First-principles data

With r2SCAN meta-GGA, we obtain for the (100) surface of ZnSO4 in Pnma (ending in half a plane of Zn over 3 O) a scalar surface stress ½ Tr f (positive if tensile) of -1.4 N/m. Calculations on a (001)-oriented tetragonal iron disilicide surface (top layer Si, then Fe) with r2SCAN meta-GGA yield a scalar surface stress ½ Tr f (positive if tensile) of 3.7 N/m. With r2SCAN meta-GGA, we obtain for a (001)-oriented BaSrAuO3 surface in C2/m (top layer Ba, then O) a scalar surface stress ½ Tr f (positive if tensile) of 0.6 N/m. With r2SCAN meta-GGA, we obtain for a (110)-oriented Sc5Co4Ni surface in P4/mmm (top layer Sc5Co4Ni, then Sc5Co4Ni) a scalar surface stress ½ Tr f (positive if tensile) of 0.9 N/m. With r2SCAN meta-GGA, we obtain for the (100) surface of α-CsHF2 in I4/mcm (ending in F over CsH) a scalar surface stress ½ Tr f (positive if tensile) of 0.0 N/m. With r2SCAN meta-GGA, we obtain for a (10-11)-oriented HfTi2C2 surface in R-3m (top layer half a layer of Hf, then Ti) a scalar surface stress ½ Tr f (positive if tensile) of 0.7 N/m. With r2SCAN meta-GGA, we obtain for the (100) surface of MnFeSi2 in P21 (ending in FeSi over Si) a scalar surface stress ½ Tr f (positive if tensile) of 1.0 N/m. Calculations on a (20-3)-oriented Bi2AsS2 surface in C2/m (top layer S, then S and As) with r²SCAN+rVV10 yield a scalar surface stress ½ Tr f (positive if tensile) of 0.2 N/m. With r2SCAN meta-GGA, we obtain for a (001)-oriented CrB-type ScGa surface (top layer ScGa, then ScGa) a scalar surface stress ½ Tr f (positive if tensile) of 1.0 N/m. Calculations on a (211)-oriented Th2Tl surface in I4/mcm (top layer Tl, then Th) with r2SCAN meta-GGA yield a scalar surface stress ½ Tr f (positive if tensile) of 1.3 N/m. Calculations on a (001)-oriented epsilon-Au3In surface (top layer 2 Au, then AuIn) with r2SCAN meta-GGA yield a scalar surface stress ½ Tr f (positive if tensile) of 3.0 N/m. With r²SCAN+rVV10, we obtain for a (11-1)-oriented BaAgAsS3 surface in C2/m (top layer half a layer of S, then As) a scalar surface stress ½ Tr f (positive if tensile) of 0.2 N/m. Calculations on a (001)-oriented CaIrZn2 surface in Cmcm (top layer Zn, then CaIr) with r2SCAN meta-GGA yield a scalar surface stress ½ Tr f (positive if tensile) of 0.9 N/m. Calculations on the (110) surface of Ba3Ta4O12 in Im-3m (ending in half a plane of Ba2Ta2O2 over 4 O) with r2SCAN meta-GGA yield a scalar surface stress ½ Tr f (positive if tensile) of -1.4 N/m. With r²SCAN+rVV10, we obtain for a (112)-oriented AgIn2SbTe2 surface in I-4m2 (top layer InTe, then AgSb) a scalar surface stress ½ Tr f (positive if tensile) of 0.7 N/m. With r²SCAN+rVV10, we obtain for the (010) surface of AgAlTeSe in Cc (ending in AgTe over AlSe) a scalar surface stress ½ Tr f (positive if tensile) of 0.8 N/m. With r²SCAN+rVV10, we obtain for a (101)-oriented C28H28Br2Cd2N4O10 surface in P-1 (top layer O, then H) a scalar surface stress ½ Tr f (positive if tensile) of 0.2 N/m. Calculations on a (103)-oriented YIrGe2 surface in Immm (top layer YGe2, then 2 Ge) with r2SCAN meta-GGA yield a scalar surface stress ½ Tr f (positive if tensile) of 1.6 N/m. With r2SCAN meta-GGA, we obtain for the (01-1) surface of TiNbSbO6 in P-1 (ending in O (out of NbO) over O, O, Nb (out of NbO) and Sb) a scalar surface stress ½ Tr f (positive if tensile) of 0.0 N/m. Calculations on a (110)-oriented DyPdGa2 surface in Cmcm (top layer Dy, then Pd) with r2SCAN meta-GGA yield a scalar surface stress ½ Tr f (positive if tensile) of 1.1 N/m. With r2SCAN meta-GGA, we obtain for the (010) surface of Tm2Mo3Si4 in P21/c (ending in TmMo over Si) a scalar surface stress ½ Tr f (positive if tensile) of 2.0 N/m. With r2SCAN meta-GGA, we obtain for the (001) surface of ErIrGe2 in Immm (ending in half a plane of Er over 2 Ge) a scalar surface stress ½ Tr f (positive if tensile) of -0.9 N/m. With r²SCAN+rVV10, we obtain for a (021)-oriented alpha-arsenic triselenide surface (top layer half a layer of Se, then 2 As (out of As3Se2), Se (out of AsSe), AsSe (out of As2Se), Se, Se, As, half a layer of Se and 2 Se) a scalar surface stress ½ Tr f (positive if tensile) of 0.1 N/m. With r2SCAN meta-GGA, we obtain for a (112)-oriented CuMgVO4 surface in Cmcm (top layer 2 O, then O) a scalar surface stress ½ Tr f (positive if tensile) of 1.7 N/m.